DFT results

When a Zn atom (neighbours O at 1.92, 1.99 and 2.06 Å; H at 1.66 Å; nearest metal Zn at 3.21 Å; 1.66 Å from the defect) at an O vacancy holding one H (charge -1; as H on metal; the missing O was bonded to 1 In, 1 Ga and 2 Zn; nearest metals Zn at 1.9 Å, Ga at 1.9 Å, In at 2.3 Å, Zn at 2.4 Å and Ga at 3.5 Å) in underdense amorphous InGaZnO<sub>4</sub> of density 5.53 g/cm³ is calculated with r2SCAN meta-GGA (remark: such values missed their lab check; a learned potential made the glass; it may ionize in a larger cell; metals trap two of the electrons, and in HSE06 such forms are almost never as stable as charge +1), the ⁶⁷Zn quadrupolar coupling constant C_Q is -13.9 MHz and the quadrupolar asymmetry parameter η<sub>Q</sub> is 0.46.